- Ba₂CoO₂S₂Zn (P3m1), (0001) biaxial strain, ε = +2.4%: MACE-MPA-0 (machine-learned potential) ΔE vs. the undeformed cell 7.527 meV atom⁻¹, average in-plane stress (σxx + σyy)/2 (tensile > 0) 2.204 GPa
- CuAg3Mo2Te8 (F222): hybrid DFT (HSE06) calculated band gap 0.46 eV
- Cd3Pb2Se3TeS (Cm): DFT (r2SCAN) formation energy from the elements -0.59 eV atom⁻¹
- ordered PbSe₀.₄Te₀.₆ (Immm): DFT (r2SCAN) unit-cell edge length a 4.512 Å, lattice parameter b 6.418 Å, unit cell dimension c 22.60 Å, mass density 8.001 g/cm³, average nearest-neighbor distance 3.140 Å